DFT results

r2SCAN+rVV10 predicts that Hf(0001) on BaSnO3(100), coincidence cell 3 (remark: this method failed a lab check: work of separation) has a work of separation of 1.59 J m-2.